adsorbed Ni4 cluster on the basal plane of monolayer 1T-PtSe2, best structure from the search, no reaction with the substrate | rev-vdW-DF2 (remark: the same calculation in r2SCAN+rVV10 missed its lab check; rests on an intact structure that is metastable against reacting with the surface; the program warned about an electronic state) | per-atom atomisation energy of the adsorbed cluster into gas-phase atoms, leaving the clean slab 3.18 eV
6-atom Sn nanocluster on the (101) face of α-cristobalite SiO2 carrying 2.4 Me3SiO groups/nm² and 2.4 OH groups/nm², best structure from the search, no reaction with the substrate | DFT (PBEsol) (remark: the same calculation in r2SCAN+rVV10 missed its lab check; may include a change of the surface itself; the program warned about an electronic state) | per-atom atomisation energy of the adsorbed cluster into gas-phase atoms, leaving the clean slab 2.92 eV
a 6-atom Co cluster on bare α-MoO3(010), lowest form found, unreacted with the surface | r²SCAN+rVV10 (remark: this method missed its lab check; an atom lies within the surface; the flat form isn't level) | per-atom atomisation energy of the adsorbed cluster into gas-phase atoms, leaving the clean slab 3.79 eV | reaction energy for dissociation into adsorbed fragments of 4 and 2 atoms -0.90 eV | reaction energy for dissociation into adsorbed fragments of 3 and 3 atoms -0.51 eV
a 4-atom Nb cluster on bare θ-TaN(0001), ending in Ta, lowest form found, unreacted with the surface | DFT (PBEsol) (remark: the same calculation in r2SCAN+rVV10 missed its lab check; the program warned about an electronic state) | per-atom atomisation energy of the adsorbed cluster into gas-phase atoms, leaving the clean slab 7.30 eV